Formula; Space group; Method; Remark; Harmonic mean of the directional hole effective masses [mₑ]
rhombohedral SnGeSeTe; #160; r²SCAN; doubtful; 0.141